LaAuZn11 (space group C2/m) by r2SCAN → size of the Au NMR quadrupolar coupling C_Q 57.1 MHz, highest Au NQR frequency 32.9 MHz